First-principles data

Task: estimate the r²SCAN result for C on O's site next to F on O's site in alpha-Al2O3 (space group R-3c) (charge -3, C1 symmetry, atom: the defect's C, with 5 Al as neighbours).
Answer: on-site force constant along the stiffest axis (all other atoms fixed) 38.6 eV/Å², on-site force constant along the intermediate principal axis (all other atoms fixed) 29.1 eV/Å² and on-site force constant along the softest direction (all other atoms fixed) 17.4 eV/Å²

Task: estimate the r2SCAN+rVV10 result for the reaction Al(CH3)2* + H* → AlCH3* + CH4(g) (elimination from an adsorbed fragment; the group's CH3 leaves with the other site's H) at two bonded surface atoms (Al-H and N-Al(CH3)2) on otherwise clean AlN(10-10) (1.23 nm² cell) (remark: the saddle covers only a later part of the step; the surface rearranged as it relaxed; charges from the smooth valence density).
Answer: transition-state Bader charge of the reacting hydrogen atom -0.20 e and transition-state Bader charge of the reacting carbon atom -0.55 e

Task: estimate the transition-state theory with Eckart tunneling on r2SCAN-D4//ωB97X-D3(BJ) result for the homogeneous gas reaction in which Ir(CH₂CHCH₂)(CO)₂ oxidatively adds CH₃CH₂I to afford Ir(CH₂CHCH₂)(C₂H₅)I(CO)₂ (remark: the same calculation in ωB97M-V missed its lab check on rates; may be far slower at low pressure; backside and radical paths weren't searched).
Answer: log10 of the bimolecular rate constant in cm³/(molecule·s) at 100 °C (high-pressure limit) -32.9, log10 of the bimolecular rate constant in cm³/(molecule·s) at 200 °C (high-pressure limit) -29.2, log10 of the bimolecular rate constant in cm³/(molecule·s) at 300 °C (high-pressure limit) -26.7 and log10 of the bimolecular rate constant in cm³/(molecule·s) at 400 °C (high-pressure limit) -25.0

Task: estimate the r2SCAN+rVV10 on rescaled rev-vdW-DF2 geometries result for F migration toward the interior of CoSi at its Co/Si-terminated (100) facet (5.1 F/nm² adlayer (4/cell), weakest-bound atom, subsurface ≤ 2.15 Å deep → 2.15–4.3 Å deep, most stable site of each range, rest on the surface) (remark: not checked against measurements; the slab may have a lower magnetic state; the saddle leads to a state with a displaced host atom; not the effective barrier, as the route passes a lower minimum that would trap the atom).
Answer: E_TS − E_IS without zero-point energy 1.71 eV

Q: What does r2SCAN+rVV10 give for a surface Si atom (bonded to 3 Si, and to O of the adsorbate; 0.2 Å above the adsorbate-free surface's top heavy atom) beside reacted RuO4 (split into HO3Ru (with H from the slab, on Si) and O (on Si)) on Si(110), with one H on each top Si atom (coverage 0.80 per nm²) (remark: other products may be lower)?
A: The shortest Si–Si bond length is 2.36 Å, the largest bonded Si–Si distance is 2.53 Å and the d(Si–O_ads) is 1.61 Å.

Q: What does HISS give for the complex formed by a phosphorus dopant on a nitrogen site and a calcium dopant on a gallium site in gallium nitride GaN (spin magnetic moments of 1 and 0 μB in charge states 0 and -1, respectively) (remark: the pair isn't bound at some charges; this method missed its lab check)?
A: The (0/−) thermodynamic transition level above the valence band edge is 1.45 eV and the (0/−) thermodynamic transition level below the conduction band edge is 2.60 eV.

Q: What does r²SCAN give for the complex formed by a zirconium dopant on a hafnium site and a silicon dopant on a hafnium site in monoclinic HfO₂ (space group #14) (charge -1, C1 symmetry, local vibrational mode: the highest of 2, mainly a stretch of O-Si) (remark: its lab check passed, but had no case like this)?
A: The harmonic vibrational frequency is 876 cm⁻¹, the harmonic LVM frequency ω with ³⁰Si instead of ²⁸Si as the defect Si atom is 872 cm⁻¹ and the harmonic wavenumber after ¹⁶O → ¹⁸O isotopic substitution of one oxygen atom 1.67 Å from the defect's silicon is 842 cm⁻¹.

Task: estimate the HSE06 on r2SCAN geometries result for an O atom (bonded to 1 Ga and 2 Zn; to 1 Ga and 3 Zn without the defect; 1.68 Å from the defect) at interstitial H (charge +1; as a hydroxyl; nearest metals Zn at 2.5 Å, Ga at 2.7 Å, In at 2.8 Å, Zn at 3.0 Å and Zn at 3.1 Å) in amorphous phase of In-Ga-Zn-O with 1:3:6 cation stoichiometry (remark: such values missed their lab check; a learned potential made the glass).
Answer: C_Q(¹⁷O) -2.96 MHz